When Sc2ZrIn (P4/mmm, No. 123) (-2% biaxial strain in the (001) plane) is calculated with r²SCAN, the average DOS within approximately ±0.2 eV of the Fermi level is 0.873 states/eV per atom, the mean magnitude of the group velocity on the Fermi surface is 3.000 10⁵ m/s and the ⟨σ_∥⟩ (tension positive) is -1.339 GPa.

When Zn5S2Se3 (R-3m, No. 166) is calculated with r²SCAN (remark: without LO-TO splitting), the highest phonon wavenumber at q = 0 (without LO–TO splitting) is 280 1/cm.

We ran AM05 on ZrTiVN3 (Imm2, No. 44) and found that its average DOS within approximately ±0.2 eV of the Fermi level is 0.548 states/eV per atom.

We ran r²SCAN on Cu2Zn3 (P-3m1) (on the lattice of Cu2Al3) and found that its avg. NN distance r_NN is 2.474 Å and its average first-shell bond length around the Zn site is 2.672 Å.